Simulation summary

According to DFT (r2SCAN), MgPt₂Te₂ (space group R-3m) has a net magnetic moment μ of 0.00 Bohr magnetons per atom. According to DFT (r2SCAN), Ti₃VO₆ (space group R3) has a net magnetic moment μ of 0.10 Bohr magnetons per atom. According to DFT (r2SCAN), VRe₄B₃ (space group I4/mcm) has a net magnetic moment μ of 0.00 Bohr magnetons per atom. At the DFT (r2SCAN) level, Li₃Cd₂Zn₂NbS₈ (space group P-4) shows a net magnetic moment μ of 0.00 Bohr magnetons per atom. According to r2SCAN+rVV10, Zn₃IO₅F₃ (space group Cmmm) has a net magnetic moment μ of 0.00 Bohr magnetons per atom. At the DFT (r2SCAN) level, NaYRu₃Si₃ (space group P4/nmm) shows a net magnetic moment μ of 0.00 Bohr magnetons per atom. According to DFT-PBEsol, Co16Al14SiB (space group Cm) has a net magnetic moment μ of 0.00 Bohr magnetons per atom. At the DFT (r2SCAN) level, K₂Nb₂MoO₆ (space group Amm2) shows a net magnetic moment μ of 0.00 Bohr magnetons per atom.